First-principles data

SnGa2MgAs4 in I-42m, no. 121, Sn vacancy defect (VSn)
functional: r2SCAN+rVV10 with HSE06 band edges
remark: further charges may be stable
number of unpaired electrons in the +2 charge state: 0.00
number of unpaired electrons in the 0 charge state: 0.00
number of unpaired electrons in the -1 charge state: 1
number of unpaired electrons in the -2 charge state: 2

YLa3O6 in Ia-3, no. 206, La self-interstitial (La_i)
functional: r2SCAN with HSE06 band edges
remark: further charges may be stable
number of unpaired electrons in the +3 charge state: 0.00
number of unpaired electrons in the +2 charge state: 1

GeO in Pca21, Ga on Ge's site
functional: r2SCAN+rVV10 with HSE06 band edges
remark: further charges may be stable
number of unpaired electrons in the 0 charge state: 1
number of unpaired electrons in the -1 charge state: 0.00

CuLa3SiS7 in P63, no. 173, Si-on-Cu antisite defect (SiCu)
functional: r2SCAN with HSE06 band edges
remark: further charges may be stable
number of unpaired electrons in the +3 charge state: 0.00
number of unpaired electrons in the +2 charge state: 1
number of unpaired electrons in the +1 charge state: 0.00
number of unpaired electrons in the -1 charge state: 0.00

ordered CuGa0.5Al0.5O2 in P-3m1, no. 164, Ga vacancy defect (VGa)
functional: r2SCAN with HSE06 band edges
remark: further charges may be stable
number of unpaired electrons in the -2 charge state: 1
number of unpaired electrons in the -3 charge state: 0.00

21R-SiC in R3m, no. 160, Si vacancy defect (VSi), 3a (0, 0, 0.62)
functional: r2SCAN with HSE06 band edges
number of unpaired electrons in the +2 charge state: 0.00
number of unpaired electrons in the +1 charge state: 1
number of unpaired electrons in the -1 charge state: 3
number of unpaired electrons in the -2 charge state: 2

RbBSe3 in P21/c, no. 14, P on the Se site (PSe), Wyckoff 4e, x = 0.44, y = 0.68, z = 0.68
functional: r2SCAN+rVV10 with HSE06 band edges
number of unpaired electrons in the +1 charge state: 0.00
number of unpaired electrons in the 0 charge state: 1
number of unpaired electrons in the -1 charge state: 0.00

MoAl2O6 in P42/mnm, no. 136, Si on the Al site (SiAl)
functional: r2SCAN with HSE06 band edges
remark: further charges may be stable
number of unpaired electrons in the +1 charge state: 0.00
number of unpaired electrons in the 0 charge state: 1

layered perovskite In2La2BaO7, Ba vacancy defect (VBa)
functional: r2SCAN with HSE06 band edges
number of unpaired electrons in the -1 charge state: 1
number of unpaired electrons in the -2 charge state: 0.00

Bi3Mg3La in R-3, no. 148, Ce on the La site (CeLa)
functional: r2SCAN+rVV10 with HSE06 band edges
number of unpaired electrons in the 0 charge state: 1

herzenbergite (SnS), Sn self-interstitial (Sn_i)
functional: r2SCAN+rVV10 with HSE06 band edges
number of unpaired electrons in the +4 charge state: 0.00
number of unpaired electrons in the +3 charge state: 1
number of unpaired electrons in the +2 charge state: 0.00
number of unpaired electrons in the 0 charge state: 0.00
number of unpaired electrons in the -2 charge state: 0.00

β-Li3PO4, S on the O site (SO), Wyckoff position 4b at (0.21, 0.69, 0.4)
functional: r2SCAN with HSE06 band edges
number of unpaired electrons in the +2 charge state: 2
number of unpaired electrons in the +1 charge state: 1
number of unpaired electrons in the 0 charge state: 0.00
number of unpaired electrons in the -2 charge state: 0.00

Cu2SiS3 in Cmc21, no. 36, Si-on-S antisite defect (SiS), 4a (0, 0.34, 0.84)
functional: r2SCAN with HSE06 band edges
remark: further charges may be stable
number of unpaired electrons in the 0 charge state: 0.00
number of unpaired electrons in the -1 charge state: 1
number of unpaired electrons in the -2 charge state: 0.00

CsTeSe3 in P21/c, no. 14, F on the Se site (FSe), Wyckoff 4e, x = 0.12, y = 0.6, z = 0.47
functional: r2SCAN+rVV10 with HSE06 band edges
remark: further charges may be stable
number of unpaired electrons in the 0 charge state: 1
number of unpaired electrons in the -1 charge state: 0.00

GaCuSeS in I212121, no. 24, Fe on the Cu site (FeCu)
functional: r2SCAN with HSE06 band edges
number of unpaired electrons in the +1 charge state: 4
number of unpaired electrons in the 0 charge state: 3

ordered Mg0.5Cd0.5Te in P3m1, no. 156, Li on the Cd site (LiCd)
functional: r2SCAN+rVV10 with HSE06 band edges
remark: further charges may be stable
number of unpaired electrons in the 0 charge state: 1
number of unpaired electrons in the -1 charge state: 0.00

cerussite (PbCO3) in Pnma, no. 62, N on the O site (NO), Wyck. 4c, x/a = 0.1, y/b = 0.25, z/c = 0.59
functional: r2SCAN with HSE06 band edges
number of unpaired electrons in the +1 charge state: 0.00
number of unpaired electrons in the 0 charge state: 1
number of unpaired electrons in the -1 charge state: 0.00

BaAu2P4 in Fddd, Au vacancy
functional: r2SCAN with HSE06 band edges
number of unpaired electrons in the 0 charge state: 1
number of unpaired electrons in the -1 charge state: 0.00

GaInZn3O6 in R3m, no. 160, Mg on the Ga site (MgGa)
functional: r2SCAN with HSE06 band edges
remark: further charges may be stable
number of unpaired electrons in the 0 charge state: 1
number of unpaired electrons in the -1 charge state: 0.00

ReNa3Rb2O6 in C2/m, no. 12, Co on the Re site (CoRe)
functional: r2SCAN with HSE06 band edges
remark: further charges may be stable
number of unpaired electrons in the 0 charge state: 4
number of unpaired electrons in the -2 charge state: 2

VScTe2O8 in P21/c, no. 14, O vacancy defect (Va_O), Wyckoff 4e, x = 0.24, y = 0.57, z = 0.86
functional: r2SCAN+rVV10 with HSE06 band edges
number of unpaired electrons in the +2 charge state: 0.00
number of unpaired electrons in the +1 charge state: 1

GaMg2SbN4 in Pmn21, no. 31, C on the N site (CN), Wyckoff position 4b at (0.25, 0.18, 0.61)
functional: r2SCAN with HSE06 band edges
number of unpaired electrons in the +2 charge state: 1
number of unpaired electrons in the +1 charge state: 0.00
number of unpaired electrons in the 0 charge state: 1
number of unpaired electrons in the -1 charge state: 0.00

Pd3Nb2Se8 in Pbam, no. 55, Br on the Se site (BrSe), 4h position, fractional coordinates 0.07, 0.38, 0.5
functional: r2SCAN with HSE06 band edges
remark: further charges may be stable
number of unpaired electrons in the +1 charge state: 0.00
number of unpaired electrons in the 0 charge state: 1

BaTe4O9 in C2/c, no. 15, Te self-interstitial (Te_i)
functional: r2SCAN with HSE06 band edges
remark: further charges may be stable
number of unpaired electrons in the +4 charge state: 0.00
number of unpaired electrons in the +2 charge state: 0.00
number of unpaired electrons in the +1 charge state: 1
number of unpaired electrons in the 0 charge state: 0.00
number of unpaired electrons in the -2 charge state: 0.00
number of unpaired electrons in the -4 charge state: 0.00

olivine-type SnMg2S4, Mg-on-Sn antisite defect (MgSn)
functional: r2SCAN with HSE06 band edges
remark: further charges may be stable
number of unpaired electrons in the +3 charge state: 1
number of unpaired electrons in the +2 charge state: 0.00
number of unpaired electrons in the -1 charge state: 1
number of unpaired electrons in the -2 charge state: 0.00

Al2MgSiN4 in I-42m, no. 121, Al-on-Si antisite defect (AlSi)
functional: r2SCAN with HSE06 band edges
remark: further charges may be stable
number of unpaired electrons in the 0 charge state: 1
number of unpaired electrons in the -1 charge state: 0.00

NbS3 in P21/c, no. 14, O on the S site (OS), Wyckoff 4e, x = 0.38, y = 0.16, z = 0.59
functional: r2SCAN+rVV10 with HSE06 band edges
number of unpaired electrons in the +1 charge state: 1
number of unpaired electrons in the -1 charge state: 1

diamond (C), substitutional Te (TeC)
functional: r2SCAN with HSE06 band edges
number of unpaired electrons in the +2 charge state: 0.00
number of unpaired electrons in the +1 charge state: 1
number of unpaired electrons in the 0 charge state: 0.00
number of unpaired electrons in the -1 charge state: 1

γ-Mg2SiO4, Li on the Mg site (LiMg)
functional: r2SCAN with HSE06 band edges
remark: further charges may be stable
number of unpaired electrons in the 0 charge state: 1
number of unpaired electrons in the -1 charge state: 0.00

V4Bi6CaO20 in P-1, no. 2, N on the O site (N_O), 2i site at (0.06, 0.81, 0.42)
functional: r2SCAN with HSE06 band edges
number of unpaired electrons in the +3 charge state: 0.00
number of unpaired electrons in the +2 charge state: 1
number of unpaired electrons in the +1 charge state: 0.00
number of unpaired electrons in the -1 charge state: 0.00

Sr(OH)2 in Pnma, Na on Sr's site
functional: r2SCAN with HSE06 band edges
remark: further charges may be stable
number of unpaired electrons in the 0 charge state: 1
number of unpaired electrons in the -1 charge state: 0.00

pyrochlore Hf2La2O7, Hf self-interstitial (Hf_i)
functional: r2SCAN with HSE06 band edges
remark: further charges may be stable
number of unpaired electrons in the +4 charge state: 0.00
number of unpaired electrons in the +3 charge state: 1
number of unpaired electrons in the +2 charge state: 2
number of unpaired electrons in the -2 charge state: 0.00